Simulation summary

| compound | space group | case | theory | remark | result | experiment |
|---|---|---|---|---|---|---|
| intermetallic VPd7 | I4/mmm | +3% biaxial strain in the (110) plane, other dimensions held | PET-MAD-S 1.6 (machine-learned potential) | - | energy relative to the unstrained cell 29.70 meV/atom; mean in-plane stress, positive in tension 9.995 GPa | - |
| InB3N3Sb | P3m1 | - | rev-vdW-DF2 | - | density of states within about 0.2 eV of the Fermi level 0.091 states/eV per atom | - |
| nitrogen (N) | Immm | at 4.5 GPa | HSE06+D3 | - | mean electron mass 1.34 m_e | - |
| CoCuO4 (cobalt copper oxide) | I4_1md | at 8 GPa | MS0 | doubtful: the run may have ended in a false, metastable or unconverged electronic or spin state | net moment 0.36 μB/atom | - |
| Mg2LaTaO6 (magnesium lanthanum tantalum oxide) | R-3 | +1% uniaxial strain along [11-20] | HSE06 | - | calculated band gap 5.85 eV | - |
| CoPtSe4 (cobalt platinum selenide) | C2/m | - | LDA | doubtful: it includes the strain energy of another functional's geometry | energy relative to the P2/m order -0.770 meV/atom | - |
| BaHfN2O8 | P-3 | - | DD-r2SCANH | - | calculated smallest direct gap 7.503 eV | - |
| intermetallic Mn2FeZn3 | P4/mmm | - | SevenNet-l3i5 (machine-learned potential) | not the ground state | bulk modulus 108 GPa | - |
| intermetallic TiNi3 | Pmmn | - | vdW-DF-cx | - | density of states within about 0.2 eV of the Fermi level 0.499 states/eV per atom | - |
| cesium tin bromide (CsSnBr3) | P4/mbm | +1.5% biaxial strain in the (001) plane | M06-2X | - | calculated band gap 3.36 eV | - |
| Ca2Co3As4 (calcium cobalt arsenide) | P4mm | - | LAK | - | net moment 0.35 μB/atom | - |
| intermetallic TiCu2 | Cmcm | +1.5% uniaxial strain along [001] | GGA-PBEsol | - | volume 12.9 Å³/atom | - |
| CsAuMnTe2 (cesium gold manganese telluride) | Cmme | spins up-up-down | LDA | - | largest spin moment on one atom 4.290 μB; energy relative to the parallel start -236.7 meV per Mn atom | - |
| As2S2Se | Pnnm | - | HSE06 | - | calculated band gap 0.50 eV | As2S2Se (amorphous): optical gap = 1.79 eV (298 K, glass; edge at 15% transmission, 0.178 cm thick (absorption about 8 cm-1), optical transmission) |
| In3Ga4NAs6 | R3m | - | PET-OMat-S (machine-learned potential) | - | lowest optical phonon at the zone centre (negative if imaginary) -30.46 cm⁻¹ | - |
| Zr6CN5 | C2/m | - | r²SCAN | - | density of states within about 0.4 eV of the Fermi level 0.276 states/eV per atom | - |
| SrCoF6 (strontium cobalt fluoride) | R-3m | - | GGA-PBEsol | doubtful | volume 12.0 Å³/atom | - |
| La2NiSb (lanthanum nickel antimonide) | Pnma | +2% uniaxial strain along [001], other dimensions held | r²SCAN | - | density of states within about 0.4 eV of the Fermi level 0.753 states/eV per atom; energy relative to the unstrained cell 2.532 meV/atom; uniaxial stress, positive in tension 1.358 GPa | - |
| intermetallic MnPtCo3Ni3 | Amm2 | - | GGA-PBEsol | - | lattice constant a 3.587 Å; lattice constant b 7.020 Å; lattice constant c 7.204 Å; density 11.04 g/cm³; mean distance to the nearest neighbour 2.481 Å; shortest distance from Mn to its first shell of neighbours 2.483 Å | - |
| ordered Ta1.5Nb0.5Mo | I4/mmm | +1% biaxial strain in the (001) plane, other dimensions held | r²SCAN | - | mean distance to the nearest neighbour 2.818 Å; shortest distance from Nb to its first shell of neighbours 2.837 Å; longest distance from Nb to its first shell of neighbours 2.845 Å | - |
| ordered In0.5Ga0.5As | R-3m | -0.75% biaxial strain in the (11-20) plane | GGA-PBEsol | - | density of states within about 0.2 eV of the Fermi level 0.520 states/eV per atom; mean Fermi velocity 7.977 10⁵ m/s | - |
| In2CoAu3Sn3 | P3m1 | on the lattice of In2AgAu3Sn3 | r2SCAN+rVV10 | - | net moment 0.24 μB/atom | - |
| PtSc2SnO6 (platinum scandium tin oxide) | R3 | - | GGA-PBEsol | without LO-TO splitting | top optical phonon 597 cm-1 | - |
| BaMgSi (barium magnesium silicide) | P6_3/mmc | - | MACE-MPA-0 (machine-learned potential) | - | lowest optical phonon at the zone centre (negative if imaginary) 65.29 cm⁻¹ | - |